[MACE-MPA-0 (machine-learned potential)] Cd4Bi6O13 (Amm2): compression modulus = 57 GPa
[PET-OMat-S (machine-learned potential)] LaIn2BiS4 (P2/m): compression modulus = 40 GPa
[GGA-PBEsol] LaScCS (R3m): compression modulus = 104 GPa
[HSE] KNaHfF6 (P312): compression modulus = 21 GPa
[PET-OMAD-S (machine-learned potential)] Pb3S2Se (P-3m1): compression modulus = 51 GPa
[GGA-PBEsol] CsRbCa2As2 (P4mm): compression modulus = 22 GPa
[PET-OMat-S (machine-learned potential)] Sr2ZnNi3Si4N2 (C222): compression modulus = 111 GPa
[PET-MAD-S 1.6 (machine-learned potential)] In3GaTeS3 (Pm): compression modulus = 25 GPa
[GGA-PBEsol] B3PAsSb (P3m1): compression modulus = 133 GPa
[GGA-PBEsol] GaNbO4 (C2/m): compression modulus = 181 GPa
[PET-OMAD-S (machine-learned potential)] CaPbF4 (P4/mmm): compression modulus = 77 GPa
[GGA-PBEsol] Lu2SnSe (R-3m): compression modulus = 67 GPa